| crystal | case | functional | remark | result |
|---|---|---|---|---|
| one Sb atom on free-standing pristine monolayer 1T-ZrS2 | - | r2SCAN+rVV10 | not checked against measurements | permeation barrier across the sheet, referenced to the lowest-energy site 3.06 eV |
| SiH3CH3(ad) → SiH2CH3(ad) + H(ad) on Ni/Si-terminated NiSi(111) precovered with PF3 at 2.6 × 10¹⁴ cm⁻² | lateral cell area: 1.16 nm² | rev-vdW-DF2 | this method missed its lab check on clean surfaces' barriers | forward barrier Ea,fwd, referenced to the adsorbed reactant 0.52 eV; saddle-point energy with respect to the gaseous reactant 0.14 eV; transition-state destabilisation relative to the clean surface, both energies referenced to the gas (positive = less stable) 0.34 eV |